DFT results

formula, space group, case, theory, remark, result
Sn4S3Te5, "Pm, no. 6", -, r2SCAN+D3(BJ), -, mean distance from the Sn site to its 8 nearest neighbours 3.088 Å
KCrAs2O7, "C2, no. 5", -4.5% biaxial strain in the (001) plane, PBE, "doubtful: the cells may differ in a second way, such as a distortion that only some of them made, so their differences needn't come from the stated change", mean electron effective mass 0.72 m_e